Calculated properties

According to r2SCAN on HSE06 geometries, substitutional yttrium on the hafnium site paired with substitutional niobium on the hafnium site in baddeleyite-type HfO2 (charge -1, spin 1/2, about C1 symmetry, nucleus: Hf with 7 O at 2.01 to 2.28 Å, 3.4 Å from the atom with the most spin) (remark: hardly checked against measurements for such a metal; the isotropic part lacks core polarization) has an isotropic component of the ¹⁷⁷Hf hyperfine tensor of 4.55 MHz and a ¹⁷⁷Hf anisotropic hyperfine parameter b (A∥ = a + 2b) of 0.48 MHz.